First-principles data

Within HSE06 hybrid DFT, an isolated sheet of SnTiHf<sub>4</sub>S<sub>12</sub> (space group P-1, no. 2) (2-layer-thick film) is found to have a calculated direct band gap of 1.371 eV.

Within GGA-PBE, C49 ZrSi<sub>2</sub>(001) surface (film thickness 5.5 Å) is found to have a mean nearest-neighbour distance of 2.542 Å, a vertical distance between the film's topmost and bottommost nuclei of 3.856 Å and a shortest interatomic distance of 2.372 Å.